DFT results

DD-r²SCANH gives a neutral Li interstitial in Mg4HfSnO8 [F-43m] (28-atom cell) (remark: doubtful) a net spin moment of the cell of 0.500 μB and a largest spin moment on one atom of 0.088 μB.
DFT-r2SCAN predicts that CsNa2CuO2 [I4/mmm, No. 139] has a lattice constant a of 4.607 Å and a lattice constant c of 9.975 Å.
DFT-PBEsol gives Sr2Cu7AgAs4 [Pm, No. 6] (middle dopant pair) a density of states within about 0.4 eV of the Fermi level of 0.249 states/eV per atom and an interaction energy of the pair (negative for attraction) of -0.048 eV.
DFT-HSE06 predicts that the (11-20) KIrSe2 surface [R-3m, No. 166] (slab thickness = 11.6 Å) has a computed band gap of 1.09 eV.
PET-OMat-S (machine-learned potential) predicts that neutral Vac(Zn) (site 2 of 3) in Sr4Zn3Si [Pmm2, No. 25] (32-site supercell, all Δμ = 0 relative to the elemental phases) has a formation energy of 0.80 eV.
DFT-r2SCAN gives a neutral Nb vacancy (site 2 of 4) in Nb4VC2N3 [Amm2] (50-atom cell) a density of states within about 0.4 eV of the Fermi level of 0.501 states/eV per atom.
DFT-r2SCAN predicts that RbLiCd3O4 [Cm, No. 8] (remark: doubtful: it includes the strain energy of another functional's geometry) has a formation energy of -1.39 eV per atom.
optB88-vdW gives the (100) MgTi2Pt2 surface [P4/mbm, No. 127] (slab thickness = 7.5 Å) a work function of 4.35 eV.
DFT-HSE06 gives ordered MgSi0.5Ge0.5O3 [C2/m, No. 12] an energy of mixing from MgSiO3 and MgGeO3 in the Cmcm structure of 9.583 meV/atom.
MACE-MPA-0 (machine-learned potential) predicts that Y3Au4Ga2 [C2/m, No. 12] has a bulk modulus of 85 GPa.
mBJ predicts that Al2ZrO5 [Cmcm, No. 63] has a mean electron effective mass of 4.00 electron masses.
rVV10 gives Mg2VI6 [P-1] a largest spin moment on one atom of 2.739 μB.
r²SCAN+rVV10 predicts that Ru(Fe) (site 2 of 3) in Li4NbFe3O12 [P2, No. 3] (1 in every 6 substituted) (remark: not the ground state) has a computed widest gap near the Fermi level of 0.366 eV and a computed gap between filled and empty levels of 0.366 eV.
DFT-PBEsol predicts that Bi substituting for Te (site 1 of 2) in Y4SiGeTe2 [P2/m] (1 in 8) has a substitution energy of 1.61 eV.
DFT-HSE06 predicts that the (110) Hf2Co4Ga3 surface [C2/m, No. 12] (slab thickness = 11.1 Å) has a computed band gap of 0.00 eV.
DFT-HSE06 predicts that a two-dimensional crystal of TaSnPtS6 has a density of states within about 0.4 eV of the Fermi level of 0.243 states/eV per atom.